hcp palladium, hcp (A3) input geometry
functional: PW91
near-Fermi-level density of states (DOS, window half-width ≈ 0.2 eV): 2.404 states/eV per atom
avg. Fermi velocity vF: 2.328 10⁵ m/s
arithmetic mean of the Voigt and Reuss shear moduli: 34.16 GPa
VRH Young's modulus: 96.16 GPa
energy relative to fcc: 33.77 meV per atom
experimental value: Pd (Fm-3m): shear modulus 46 GPa, Young's modulus 112 GPa

Sn7Si5 (P3m1), -2.4% uniaxial strain along [11-20]
functional: SevenNet-l3i5 (machine-learned potential)
V/N: 28.7 Å³/atom

wurtzite cuprous iodide, -0.8% uniaxial strain parallel to [0001]
functional: DFT (PBE)
remark: doubtful
low-frequency dielectric constant: 7.6
experimental value: unstrained CuI (phase not stated): static permittivity 6.5 (4 K)

Ba3HfZr2O9 (Cmmm)
functional: r2SCAN meta-GGA
V/N: 14.7 Å³/atom

BiFeNb (F-43m), in the NbFeSb lattice
functional: r2SCAN meta-GGA
net magnetic moment μ: 0.00 μB per atom

O5TiW (Pmc21)
functional: DFT (PBEsol)
average electron effective mass: 0.94 m_e

Bi2GeTe4, nanosheet, under an in-plane biaxial strain of +2%
functional: DFT (PBE)
strain energy: 5.114 meV per atom
avg. in-plane σ2D (tension > 0): 1.797 N/m

SnSi2 (P3m1)
functional: DFT (PBE)
compression modulus: 63 GPa